First-principles data

TiN(100) [Fm-3m]/InSe(0001) [R3m] stack; r2SCAN+rVV10 (remark: this method failed a lab check: work of separation); work of separation W_sep 0.52 J/m2
CaSb2O6(10-12) [P-31m]/Lu2O3(100) [Ia-3] stack; r2SCAN+rVV10; work of separation W_sep 2.20 J/m2; closest atomic contact across the interface 1.97 Å; interfacial dipole energy 1.99 eV
film of a-Ga0.6Ta0.4O1.9 on 4H-SiC; r2SCAN with hybrid band edges (remark: a learned potential made the glass; this method failed a lab check: barrier for electrons); electron injection barrier 0.299 eV
crystalline Ti3AlN4 deposited on a-ZrO2, with 4.5 O/nm² at the interface; DFT (r2SCAN) (remark: a learned potential made the glass; this method failed its lab check); gate electrode EWF 4.588 eV
Mo2N(001) [I4_1/amd]/Ag2SeO4(001) [Fddd] contact; r2SCAN+rVV10 with HSE06 band edges (remark: this method failed a lab check: a barrier's change between two metals on one substrate); Φ_Bn 0.37 eV; Φ_Bp 1.66 eV
C(001) (diamond structure) with a Cd(0001) overlayer; r2SCAN+rVV10; interfacial spacing d 2.12 Å
1L-MoSi2N4/HfSiS interface; r2SCAN+rVV10; unrelaxed work of adhesion 0.317 J/m2; height of the monolayer above the substrate surface 3.277 Å; WF of the contact 4.746 eV; vacuum level with the sheet relative to that without it -0.081 eV
WN(10-10) [P-6m2]/MgO(100) [Fm-3m] stack; r2SCAN+rVV10 (remark: this method failed a lab check: work of separation); work of separation W_sep 1.87 J/m2
Lu/β-Ga2O3(100) interface; r2SCAN with HSE06 band edges (remark: this method failed its lab check); Φ_Bn -0.11 eV; Φ_Bp 4.29 eV
1L-GeS/AuIn2(111) interface; r2SCAN+rVV10 with HSE06 band edges (remark: this method failed a lab check: a barrier's change between two contacts, against spectra); Φ_Bn 0.85 eV; Φ_Bp 1.549 eV
ThN(100) [Fm-3m]/Fe2B(001) [I4/mcm] stack; r2SCAN+rVV10; work of separation W_sep 4.18 J/m2; closest atomic contact across the interface 1.53 Å; contact potential difference (CPD) -2.97 eV
RuAl(100) [Pm-3m]/MgAg(100) [Pm-3m] stack; r2SCAN+rVV10; work of separation W_sep 3.39 J/m2; closest atomic contact across the interface 2.61 Å; contact potential difference (CPD) 1.00 eV
VIr3(110) [Pm-3m]/MgAg(110) [Pm-3m] stack; r2SCAN+rVV10; work of separation W_sep 3.66 J/m2; closest atomic contact across the interface 2.64 Å; contact potential difference (CPD) 0.55 eV
ZnS(100) [F-43m] deposited on GaP(100) [F-43m], coincidence cell 2; r2SCAN+rVV10 with dielectric-dependent hybrid r2SCAN band edges (remark: this method missed its lab check); ΔE_c (ZnS relative to GaP) 0.74 eV
BeO(10-10) [P6_3mc]/BiOF(001) [P4/nmm] stack; r2SCAN+rVV10; work of separation W_sep 0.84 J/m2; closest atomic contact across the interface 1.62 Å; interfacial dipole energy 1.29 eV
interface of PbTi0.25Ge0.75O3 with LaAl0.25Sc0.75O3 (substrate: CaZr0.75Ti0.25O3(001)); a dielectric-dependent hybrid + spin-orbit coupling (remark: this method failed a lab check: barrier for electrons); ΔE_c (LaAl0.25Sc0.75O3 relative to PbTi0.25Ge0.75O3) 2.954 eV